SiO₂ (amorphous, OH coverage 4.1 nm⁻²), reaction O-H* + Si2H6 → O-SiH2(SiH3)* + H2 (first ligand exchange), 1.45 nm² surface cell by r²SCAN+rVV10 (remark: one patch of a glass that a learned potential made) → length of the newly formed Si–O bond in the product 1.67 Å, length of the newly formed H–O bond in the product 0.97 Å